transition-state theory on r²SCAN+rVV10 run on bare Ru(0001), reaction [C2F3O2]* + HfCp(NMe2)3 → NMe2* + [C2F3O2]Hf(C5H5)(NMe2)2* (HfCp(NMe2)3 = (cyclopentadienyl)tris(dimethylamido)hafnium) at a full inhibitor layer of CF3COOH (bound by CF3COOH → C2O2F3* + ½ H2; 6.3 per nm²), 1.57 nm² cell, gas at 10 Pa (remark: not checked against measurements; a surface atom is drawn up, over an unknown barrier; from a constrained structure, not a true saddle; the adsorbed precursor is ionized, so this holds only at about one per cell; the final products' energy is unknown; with estimated vibrations) finished: log10 of the net rate per site in s⁻¹, ignoring competing reactions (150 °C) = -90.1, log10 of the net rate per site in s⁻¹, ignoring competing reactions (250 °C) = -74.2, log10 of the net rate per site in s⁻¹, ignoring competing reactions (350 °C) = -63.4
transition-state theory on rev-vdW-DF2//r²SCAN+rVV10 run on amorphous SiO2 film surface with an areal OH density of 4.1/nm², reaction Ru(tmm)(CO)3 → Ru(tmm)(CO)2* + CO (Ru(tmm)(CO)3 = tricarbonyl(trimethylenemethane)ruthenium) at a full inhibitor layer of (dimethylamino)trimethylsilane (bound by SiMe3(NMe2) + H* → SiC3H9* + C2H7N; 2.8 per nm²), 1.45 nm² cell, gas at 10 Pa (remark: not checked against measurements; from a constrained structure, not a true saddle; one patch of a glass that a learned potential made; the final products' energy is unknown; the slab has a lower form; with estimated vibrations) finished: log10 of the net rate per site in s⁻¹, ignoring competing reactions (150 °C) = -39.2, log10 of the net rate per site in s⁻¹, ignoring competing reactions (250 °C) = -32.1, log10 of the net rate per site in s⁻¹, ignoring competing reactions (350 °C) = -27.2
transition-state theory on optB88-vdW//r²SCAN+rVV10 run on OH-covered wurtzite CoO(0001) (5.7 bridging OH/nm²) as a model for the native oxide on Co, reaction OH* + BuPO3H2 → O2P(OH)Bu* + H2O (BuPO3H2 = butylphosphonic acid), 1.40 nm² cell, gas at 10 Pa (remark: r2SCAN+rVV10 missed its lab check on sticking probabilities; an upper limit; no saddle was found; this method nearly closes the oxide's gap; with estimated vibrations) finished: log10 of the net rate per site in s⁻¹, ignoring competing reactions (150 °C) = 4.3, log10 of the net rate per site in s⁻¹, ignoring competing reactions (250 °C) = 4.3, log10 of the net rate per site in s⁻¹, ignoring competing reactions (350 °C) = 4.3, log10 of the net rate per site in s⁻¹, ignoring competing reactions (450 °C) = 4.2
transition-state theory on r²SCAN+rVV10 run on NH2/NH-terminated amorphous Si3N4 (4.3 NH2/nm², 4.3 NH/nm²), reaction N-H* + Hf(NMe2)4 → N-Hf(NMe2)3* + HNMe2 (Hf(NMe2)4 = tetrakis(dimethylamido)hafnium) at a full inhibitor layer of dichlorodimethylsilane (bound by SiMe2Cl2 + H* → SiC2H6Cl* + HCl; 2.6 per nm²), less one molecule per cell,, 1.16 nm² cell, gas at 10 Pa (remark: not checked against measurements; its edge-sharing tetrahedra may be unusually reactive; one patch of a glass that a learned potential made; the slab has a lower form; with estimated vibrations) finished: log10 of the net rate per site in s⁻¹, ignoring competing reactions (150 °C) = -6.6, log10 of the net rate per site in s⁻¹, ignoring competing reactions (250 °C) = -6.5, log10 of the net rate per site in s⁻¹, ignoring competing reactions (350 °C) = -6.5
transition-state theory on optB88-vdW//r²SCAN+rVV10 run on W (110), bare, reaction Hf(OtBu)4 → C16H35HfO4* + H* (by C-H scission; Hf(OtBu)4 = tetrakis(tert-butoxo)hafnium) at a full inhibitor layer of trimethoxy(propyl)silane (bound by Si(nPr)(OMe)3 → SiC5H13O2* + CH2O* + ½ H2; 2.0 per nm²), less one molecule per cell,, 1.48 nm² cell, gas at 10 Pa (remark: not checked against measurements; assumes that the H is carried off; the reference layer relaxed to a lower form; with estimated vibrations) finished: log10 of the net rate per site in s⁻¹, ignoring competing reactions (150 °C) = 3.3, log10 of the net rate per site in s⁻¹, ignoring competing reactions (250 °C) = 2.2, log10 of the net rate per site in s⁻¹, ignoring competing reactions (350 °C) = 0.7
transition-state theory on r²SCAN+rVV10 run on Cu (111), bare, reaction RuO4 → RuO3* + O* at a full inhibitor layer of methanesulfonic acid (bound by MeSO3H → CH3SO3* + ½ H2; 5.4 per nm²), less one molecule per cell,, 1.48 nm² cell, gas at 10 Pa (remark: not checked against measurements; the inhibitors move aside, over an unknown barrier; the product can fall back, so it assumes a further step that takes 1 s; the reference layer relaxed to a lower form; with estimated vibrations) finished: log10 of the net rate per site in s⁻¹, ignoring competing reactions (150 °C) = -7.1, log10 of the net rate per site in s⁻¹, ignoring competing reactions (250 °C) = -5.6, log10 of the net rate per site in s⁻¹, ignoring competing reactions (350 °C) = -4.6
transition-state theory on r²SCAN+rVV10 run on O-terminated TiN(111) with 1 ML O on the sites of the next N layer and H on 1/3 of the O atoms, reaction OH* + BuSH → SBu* + H2O (BuSH = butanethiol), 0.93 nm² cell, gas at 10 Pa (remark: this method missed its lab check on sticking probabilities) finished: log10 of the net rate per site in s⁻¹, ignoring competing reactions (150 °C) = -27.7, log10 of the net rate per site in s⁻¹, ignoring competing reactions (250 °C) = -22.7, log10 of the net rate per site in s⁻¹, ignoring competing reactions (350 °C) = -19.2, log10 of the net rate per site in s⁻¹, ignoring competing reactions (450 °C) = -16.7
transition-state theory on r²SCAN+rVV10 run on amorphous HfO2 film surface with an areal OH density of 6.7/nm², reaction O-H* + HfCp(NMe2)3 → O-Hf(C5H5)(NMe2)2* + HNMe2 (HfCp(NMe2)3 = (cyclopentadienyl)tris(dimethylamido)hafnium) at a full inhibitor layer of ethanol (bound by EtOH + OH* → C2H5O* + H2O; 5.9 per nm²), less one molecule per cell,, 1.19 nm² cell, gas at 10 Pa (remark: not checked against measurements; one patch of a glass that a learned potential made; with estimated vibrations) finished: log10 of the net rate per site in s⁻¹, ignoring competing reactions (150 °C) = -24.4, log10 of the net rate per site in s⁻¹, ignoring competing reactions (250 °C) = -21.1, log10 of the net rate per site in s⁻¹, ignoring competing reactions (350 °C) = -18.9
transition-state theory on ωB97M-V//r²SCAN+rVV10 run on amorphous Al2O3 film surface with an areal OH density of 7.2/nm², reaction [C6H4N3]* + MoO2Cl2 → Cl* + [C6H4N3]MoO2Cl at a full inhibitor layer of benzotriazole (bound by benzotriazole + OH* → C6H4N3* + H2O; 3.6 per nm²), 1.11 nm² cell, gas at 10 Pa (remark: not checked against measurements; from a constrained structure, not a true saddle; one patch of a glass that a learned potential made; the slab has a lower form; the top may be a constrained point on the way into the layer; with estimated vibrations) finished: log10 of the net rate per site in s⁻¹, ignoring competing reactions (250 °C) = -14.2, log10 of the net rate per site in s⁻¹, ignoring competing reactions (400 °C) = -11.4, log10 of the net rate per site in s⁻¹, ignoring competing reactions (550 °C) = -9.5
transition-state theory on r²SCAN+rVV10 run on amorphous TiO2 film surface with an areal OH density of 4.1/nm², reaction MoOCl4 → MoOCl3* + Cl*, 1.46 nm² cell, gas at 10 Pa (remark: this method missed its lab check on sticking probabilities; a lower path may exist; one patch of a glass that a learned potential made; the product can fall back, so it assumes a further step that takes 1 s) finished: log10 of the net rate per site in s⁻¹, ignoring competing reactions (150 °C) = 3.6, log10 of the net rate per site in s⁻¹, ignoring competing reactions (250 °C) = 0.5, log10 of the net rate per site in s⁻¹, ignoring competing reactions (350 °C) = -1.9, log10 of the net rate per site in s⁻¹, ignoring competing reactions (450 °C) = -3.6
transition-state theory on r²SCAN+rVV10 run on native copper oxide modeled as Cu2O(100) with 5.6 bridging OH nm⁻², reaction Mo(C6H6)2 → Mo(C6H6)* + C6H6, 1.43 nm² cell, gas at 10 Pa (remark: this method missed its lab check on sticking probabilities; a higher saddle may lie on the way; a lower path may exist; a structure isn't fully relaxed; an unconfirmed saddle; its electronic state is in doubt; with estimated vibrations) finished: log10 of the net rate per site in s⁻¹, ignoring competing reactions (150 °C) = -8.3, log10 of the net rate per site in s⁻¹, ignoring competing reactions (250 °C) = -6.6, log10 of the net rate per site in s⁻¹, ignoring competing reactions (350 °C) = -5.4, log10 of the net rate per site in s⁻¹, ignoring competing reactions (450 °C) = -4.4
transition-state theory on r²SCAN+rVV10 run on Mo (110), bare, reaction HfCl4 → HfCl4* (between the inhibitors) at a full inhibitor layer of trimethoxy(propyl)silane (bound by Si(nPr)(OMe)3 → SiC5H13O2* + CH2O* + ½ H2; 2.0 per nm²), less one molecule per cell,, 1.54 nm² cell, gas at 10 Pa (remark: not checked against measurements; from a constrained structure, not a true saddle; the top may be a constrained point on the way into the layer; with estimated vibrations) finished: log10 of the net rate per site in s⁻¹, ignoring competing reactions (150 °C) = -9.7, log10 of the net rate per site in s⁻¹, ignoring competing reactions (250 °C) = -5.3, log10 of the net rate per site in s⁻¹, ignoring competing reactions (350 °C) = -2.3